Q: What does dielectric-dependent r2SCAN hybrid on r2SCAN geometries give for Mo on an interstitial site at the Frank sessile partial dislocation of interstitial type in Si [Fd-3m, cubic] (Burgers vector 1/3⟨111⟩, line along ⟨110⟩, fault plane (111), core structure: 5/7 ring, with every atom fourfold, one defect per 15.4 Å of line) (remark: the same calculation in r2SCAN missed its lab check)?
A: The binding energy to the dislocation in charge state 0 (positive = attractive) is 0.77 eV.

Q: What does harmonic transition-state theory on RPBE//rev-vdW-DF2 give for the reaction N2H4* + Cl* → NH2NH* + HCl* on Ru(0001) precovered with 6.9 Cl per nm² (1.02 nm² cell) (remark: an adsorbed state may be short-lived; the barrier may be too high, as the path starts above the reactants' lowest state)?
A: The log₁₀(k_−1/s⁻¹), reverse step, per site with θ = 1 for each reacting adsorbate, T = 300 °C is 9.0.

Q: What does r2SCAN+rVV10 give for the reaction Si-O + H2O → Si-OH + H-O of one molecule with one Si-O bond in a-SiOCN (11 at.% H, Si40O40N18C10H14 supercell) (at one 1.66 Å bond picked as typical, with the attacked Si bonded to 2 O, 1 N and 1 C, and the leaving O to 2 Si at an angle of 120° to the bond) (remark: this method missed its lab check on reaction energies; the glass is a bond-switching model; the attacked bond doesn't fully break)?
A: The ΔG_rxn (25 °C, each gas at 1 bar) is 1.54 eV, the ΔG_rxn (400 °C, each gas at 1 bar) is 2.16 eV and the ΔG_rxn (900 °C, each gas at 1 bar) is 2.95 eV.

Q: What does B2GP-PLYP-D3(BJ)//ωB97X-D3(BJ) give for the capture of a free electron by vapor-phase NbF5(C2H4) with dissociation to NbF5⁻ + C2H4 (remark: not checked against measurements)?
A: The reaction threshold energy from thermochemistry at 0 K is -1.47 eV.

Task: estimate the optB88-vdW//rev-vdW-DF2 result for the surface reaction CCHO_ads → CCO_ads + H_ads on single-crystal Mo(321) (remark: not checked against measurements).
Answer: ΔE_rxn (species adsorbed separately) -0.05 eV

Task: estimate the harmonic transition-state theory on optB88-vdW//rev-vdW-DF2 result for the decomposition of surface-bound Si2H6 to surface-bound SiH3SiH2 and H on Ir(111) with 7.8 coadsorbed Si atoms per nm² (1.03 nm² cell) (remark: the same calculation in rev-vdW-DF2 missed its lab check on clean surfaces' barriers).
Answer: log10 of the forward rate constant in s⁻¹ at 200 °C 8.3, log10 of the forward rate constant in s⁻¹ at 300 °C 8.8, log10 of the forward rate constant in s⁻¹ at 400 °C 9.2, log₁₀(k_−1/s⁻¹), reverse step, per site with θ = 1 for each reacting adsorbate, T = 300 °C 1.0 and log10 of the reactive sticking probability at 300 °C -2.5

Task: estimate the a collision-limit estimate on ωB97M-V//PBE0-D3(BJ) result for the gas-phase reaction YCl2(SH) → YCl2 + SH (remark: not checked against measurements).
Answer: upper bound on log10(k∞/s⁻¹) at 200 °C -26.6, upper bound on log10(k∞/s⁻¹) at 300 °C -18.9 and upper bound on log10(k∞/s⁻¹) at 400 °C -13.6

Q: What does harmonic transition-state theory on RPBE//rev-vdW-DF2 give for the reaction Ni(tmeda)Cl* + Al(CH3)3Cl* → Ni(tmeda)(CH3)Cl* + Al(CH3)2Cl* on Al/Ni-terminated NiAl(110) (tmeda: tetramethylethylenediamine) (remark: a bond is so stretched that an adsorbate may be little more than its pieces; the barrier may be far too high, as the path may not begin at the reactant's lowest pose; only an estimate, as no saddle converged; further bonds break past the saddle)?
A: The log₁₀(k_−1/s⁻¹), reverse step, per site with θ = 1 for each reacting adsorbate, T = 300 °C is -10.1.

Q: What does r2SCAN+rVV10 give for the band of the bend of NH bonded to C and Hf (mixed with the skeletal bend at OH bonded to two Hf; the lower in wavenumber of 2 such; one mode per cell) at the reacting site after the step OH* + aniline → NHPh* + H2O on OH-covered monoclinic HfO2(-111) (2.3 terminal OH nm⁻², 2.3 bridging OH nm⁻²) (1.3 nm² cell) (remark: the product may have lower forms; less sure, as it couples to atoms that were held)?
A: The contribution of the assigned motion to the band is 52 %.

Q: What does HSE06 on r2SCAN geometries give for an O atom (bonded to 1 In and 2 Zn; to 2 In and 2 Zn without the defect; 2.71 Å from the defect) at an O vacancy holding one H (charge -1; as H on metal; the missing O was bonded to 3 In and 1 Zn; nearest metals In at 1.9 Å, In at 2.2 Å, In at 2.2 Å, In at 2.4 Å and Zn at 2.9 Å) in amorphous In-Ga-Zn oxide (In:Ga:Zn = 4:2:3) (remark: such values missed their lab check; a learned potential made the glass; it may ionize in a larger cell; metals trap two of the electrons, and in HSE06 such forms are almost never as stable as charge +1)?
A: The electric quadrupole coupling constant C_Q of the O-17 nucleus is 4.01 MHz.

Q: What does r2SCAN+rVV10 give for the reaction BuCCH → C6H9* + H* (by C-H scission, with the H going to the surface's N; BuCCH = 1-hexyne) on clean (100)-oriented TiN surface (1.16 nm² cell) (remark: not checked against measurements)?
A: The ΔEr for forming the adsorbed products from the non-interacting reactants is -0.30 eV.

Task: estimate the PW6B95-D3(BJ)//ωB97X-D3(BJ) result for the gas-phase reaction MoO2Br2 + H2O2 → MoO2(OOH)Br + HBr (remark: the same calculation in ωB97M-V missed its lab check on activation energies).
Answer: 298 K activation enthalpy for the singlet channel measured from the separated-reactant asymptote 44.2 kJ/mol

Task: estimate the ωB97M-V/SMD//B3LYP-D4 result for the aqueous etch step in which H2O, aided by H3PO4, breaks the Si-N bond of Si(NH2)-NH at one corner of the silicon nitride model cage Si4(NH)6 with H on the other corners (3 further explicit waters, etchant at 1 mol/L, associative path) (remark: this method missed its lab check).
Answer: Eel(reactant complex) − Eel(separated reactants) -70.3 kJ/mol, electronic energy ΔE of the first TS (formation of the silicon-oxygen bond) with the isolated reactants as zero -63.0 kJ/mol, electronic energy of the adduct intermediate relative to the separated reactants -84.6 kJ/mol, E_elec(TS2, Si–N breaking and H transfer) − E_elec(separated reactants) -71.9 kJ/mol and electronic energy of the post-reaction complex with respect to the separated reactants -171.3 kJ/mol

Task: estimate the ωB97M-V/C-PCM//B3LYP-D4 result for the cleavage of the Si–N bond of the silicon nitride cluster model Si(NH2)3-NHSi(OH)3 by H3PO4 in aqueous solution (3 further explicit waters, etchant at 1 mol/L, associative path) (remark: this method missed its lab check; in ωB97M-V/SMD it lies below a neighboring minimum, so is no barrier from that side).
Answer: G_rel of the 3rd TS (H transfer, T = 25 °C, zero at separated reactants) -39.3 kJ/mol

Task: estimate the ωB97M-V/SMD//B3LYP-D4 result for the aqueous cleavage of the Si-O bond of Si(OPO(OH)2)(OSiH3)2-OSiH3 (a cluster model of SiO2) by F⁻ (3 further explicit waters, etchant at 1 mol/L, associative path) (remark: this method missed its lab check; the change with temperature is unreliable).
Answer: overall free-energy barrier ΔG‡ (80 °C, largest climb from the reactants or any earlier minimum) 24.6 kJ/mol and log10 of the Eyring rate constant per bond (s⁻¹) at 80 °C and 1 M etchant 9.2

Task: estimate the PBEsol (partly with r2SCAN force constants) + T-matrix and Boltzmann transport result for Al_C in 3C-SiC (charge +3, 2 unpaired electrons, Al relaxed off the site, like an interstitial beside a vacancy, no free-carrier scattering, 1e20 defects/cm³) (remark: the same calculation in r2SCAN missed its lab check on dopants that give free carriers; the defect's scattering is probably a little low; leaves out scattering by the defect's spin or reorientation; may not be converged in the phonon mesh; from a small supercell, whose images affect the defect strongly).
Answer: κ_lat(200 K) 209 W/m·K, κ_lat(400 K) 124 W/m·K and κ_lat(600 K) 91.6 W/m·K

Task: estimate the ωB97M-V/SMD//B3LYP-D4 result for the third transition state in the aqueous cleavage of the Si-O bond of Si(CH2Cl)(OH)2-OSiH3 (a cluster model of a low-k film or a silane's monolayer) by HF (3 further explicit waters, etchant at 1 mol/L, associative path; at this point: Si-O breaks).
Answer: WBI of the Si–O bond to the leaving group 0.19, IAO-derived charge of the silicon center 1.86 e and leaving-oxygen IAO charge -0.88 e

Q: What does r2SCAN-D4//ωB97X-D3(BJ) give for dissociative electron attachment to gas-phase TaOBr yielding TaO⁻ + Br (remark: not checked against measurements; a ground state's spin is unsure)?
A: The reaction threshold energy from thermochemistry at 0 K is 3.16 eV.

Task: estimate the HSE06 on r2SCAN geometries result for an In atom (bonded to 4 O; to 5 O without the defect; 2.54 Å from the defect) at an O vacancy (charge +2; the missing O was bonded to 1 In, 1 Ga and 1 Zn; nearest metals In at 2.5 Å, Zn at 2.7 Å, Ga at 2.8 Å, Zn at 3.0 Å and In at 3.1 Å) in InGaZnO4 (amorphous, low density, 5.24 g/cm³) (remark: such values missed their lab check, which had only other elements; a learned potential made the glass).
Answer: QCC C_Q for In-115 -265 MHz

Task: estimate the harmonic transition-state theory on RPBE//rev-vdW-DF2 result for the reaction TaNF* + H* → TaN* + HF* on N-terminated ε-TaN(10-11) (remark: a reactant or product has no intact minimum).
Answer: log10(kf/s⁻¹) at 200 °C, per site at unit coverages -26.8, log10(kf/s⁻¹) at 300 °C, per site at unit coverages -19.7 and log10(kf/s⁻¹) at 400 °C, per site at unit coverages -14.7

Q: What does DD-PBE0 give for an interstitial O2 molecule in amorphous In-Ga-Zn oxide (In:Ga:Zn = 1:2:1) (at a site beside a void where it rests at charge 0 as a triplet O2 molecule, with O bonded to no metal, and O bonded to no metal, Fermi level at the conduction band minimum, against O2 gas) (remark: a learned potential made the glass; not checked against measurements, and a related check on crystals missed; without dispersion; one site in one model)?
A: The defect formation energy, q = 0 is 0.63 eV, the defect formation energy, q = -1 is -0.54 eV and the defect formation energy, q = -2 is -1.23 eV.

Task: estimate the DFT (r2SCAN) result for Si-terminated fluorite CoSi2(100) with one adsorbed H atom per cell (113 Å² surface cell) (remark: not checked against measurements; the bare face reconstructs in this cell).
Answer: k∥-conserving fraction of electron reflection 0.59 and proportion of electrons scattered into another band on reflection 0.37

Task: estimate the ωB97X-D3(BJ) result for gaseous GeH(OH)⁺ (doublet, cation of: hydrido(hydroxo)germanium).
Answer: ZPE 0.522 eV

Task: estimate the PBE0-D3(BJ)/SMD//B3LYP-D4 with no outer waters result for the aqueous conversion of [Ce(C5H7O2)(OH)(H2O)5]⁺ (dodecahedral, doublet, ligand bound by 2 carbonyl O) to [Ce(C5H7O2)(OH)(H2O)4]⁺ (pentagonal bipyramidal, doublet, ligand bound by 2 carbonyl O) (balanced by liquid water; ligand, in any protonation state: acetylacetonate) (remark: not checked against measurements).
Answer: standard free energy change ΔG° at 25 °C -7.6 kJ/mol